TASK predicts that an N dangling bond (backed by two Si) near the interface of Si₃N₄ on the polar faces of Al₀.₂₅Ga₀.₇₅N (a-Si₃N₄/Al₀.₂₅Ga₀.₇₅N(000-1) N-face, interface 2, 4.6 Å into the a-Si₃N₄) (remark: one site in one model; the same calculation in HSE06 missed its lab check) has a (0/-1) charge transition level above the VBM of Al₀.₂₅Ga₀.₇₅N of 1.09 eV. TASK gives an O vacancy with 2 N in place of 2 O beside it near the interface of Al2O3 on Al0.25Ga0.75N(0001) (a-Al₂O₃/Al₀.₂₅Ga₀.₇₅N(0001) Ga-face, interface 1, 0.8 Å into the a-Al₂O₃) (remark: one site in one model; the glass itself may hold the carrier; the same calculation in HSE06 missed its lab check) a (+1/0) charge transition level above the VBM of Al₀.₂₅Ga₀.₇₅N of 0.75 eV. HSE predicts that S substituted for the threefold-coordinated N of a dangling bond backed by three Ga, near the interface of SiO₂ with the polar faces of Al₀.₂₅Ga₀.₇₅N (1.1 Å inside Al₀.₂₅Ga₀.₇₅N from interface 2, SiO₂/Al₀.₂₅Ga₀.₇₅N on the (000-1) N face) (remark: one site in one model; a metastable level; the carrier is trapped on other atoms nearby; this method missed its lab check) has a (+1/0) charge transition level above the VBM of Al₀.₂₅Ga₀.₇₅N of 0.64 eV.